At the r2SCAN+rVV10 level, Y4C2I5 [C2/m] shows a net spin moment of 0.0 Bohr magnetons per atom.
According to r2SCAN+rVV10, MoB4 (molybdenum tetraboride) [Immm] has a volume of 8 Å3/atom.
According to r2SCAN meta-GGA, a neutral vacancy on the O sublattice (V_O) in Cu2Nb8O21 [C2/m] (O-rich growth conditions) has a formation enthalpy of 4.4 eV.
According to r2SCAN+rVV10, interstitial O in Sc3In2Te6 [C2/m] has a binding energy of an extra oxygen atom to the host lattice of 2.53 eV, a volume change on inserting one O atom of 6.3 Å³ and a ΔM_tot of the cell on adding one O atom of 0.00 Bohr magnetons.
According to r2SCAN+rVV10, CaBiO3 [P21/c] has a shear modulus G of 56 GPa and a Young's modulus E of 147 GPa.
According to r2SCAN meta-GGA, FeCo3B4 [Pm] has an elongation of the equilibrium morphology of 1.086, an equilibrium crystal shape (ECS) flatness of 1.11, a proportion of the equilibrium particle surface occupied by the dominant facet type of 34 %, a Wulff-averaged surface energy of 2.51 J m-2, an E_form (5 nm NP) of -0.099 eV/atom and an equilibrium morphology sphericity of 0.92.
According to r2SCAN+rVV10, CsPr(CO3)2 [C2/c] has a compression modulus of 58 GPa.
At the r2SCAN meta-GGA level, the (10-1) surface of α-SrSiO3 [C2/c] shows a γ_surf of 0.7 J m-2.
According to r2SCAN meta-GGA, Al7RuW12O48 [P1] (remark: the magnetic order is undecided) has a largest local moment of 0.60 Bohr magnetons, a saturation magnetization of 0.01 T and an energy by which FM order is favored over the best competing order of 0.0 meV per magnetic atom.
At the r2SCAN meta-GGA level, La2Pt4AlSi3 [P-4m2] shows a formation energy from the elements of -1.2 eV/atom.
According to r2SCAN meta-GGA, Nb5V2 [I4/mmm] has a volume of 17 Å3/atom.
According to r2SCAN meta-GGA, ThFe3Al2 [P6/mmm] has a density ρ of 7.64 g cm⁻³, a decomposition energy ΔEd (compound minus competing phases) of 54 meV/atom, a cohesive energy of 4.72 eV/atom and a N(EF) of 0.68 per eV per atom.
According to r2SCAN+U, Y7InCr8Te8O48 [P-1] has a formation energy from the elements of -2.3 eV/atom.
At the r2SCAN meta-GGA level, the (10-11) surface of black dioptase (copper(II) metasilicate) (remark: on (10−11), C next to Cu, H to Cu and O) shows a ΔE‡_diss(CH4*, r²SCAN) of 0.90 eV, a DFT-r2SCAN reaction barrier for CH4 dissociation starting from the free molecule and clean surface of 0.628 eV and a transition-state (TS) energy for CH4 splitting at the r2SCAN level of 0.63 eV.
At the r2SCAN+rVV10 level, the (111) surface of Al8BiAs7 [F-43m] (remark: may be polar) shows a γ_surf of 1.2 J m-2.
According to r2SCAN+rVV10, MgSnO3 [Cmcm] has a volume of 11 Å3/atom.